Computed values

crystal & symmetry & case & method & result \\
\hline
cubic MgPtPdGe (110) surface & F4̄3m & thickness t = 6.6 Å & r2SCAN+rVV10 & calculated band-gap energy 0.00 eV \\
hexagonal Ta₃B₂As & P6₃/mmc & - & N12 & DOS near EF (about ±0.4 eV) 0.221 states/eV per atom \\